[ωB97X-D3(BJ)] intermediate minimum on the potential energy surface for the gas-phase ligand exchange TaF₅ + TiCl₄ → TaClF₄ + TiCl₃F, singlet state, after bond formation but before bond cleavage: d(Ta–F) for the bond broken by the reaction = 2.00 Å, bond order (Mayer) of the Ta–F bond broken on going from reactants to products = 0.61, d(Ti–Cl) for the bond broken by the reaction = 2.62 Å, bond order (Mayer) of the Ti–Cl bond broken on going from reactants to products = 0.46, r(Ta–Cl) for the bond made in the reaction = 2.43 Å, Mayer bond index of the Ta-Cl bond that the reaction creates = 0.72